Calculated properties

At the r2SCAN with HSE06 band edges level, a N antisite on the Al site in zincblende aluminum nitride shows an emission width at 300 K (hole capture at charge 0) of 0.66 eV.
At the r2SCAN+rVV10 with HSE06 band edges level, Li on Ca's site in Ca3AsCl3 (space group Pm-3m) (remark: further charges may be stable) shows an emission width at 300 K (electron capture at charge 0) of 0.44 eV.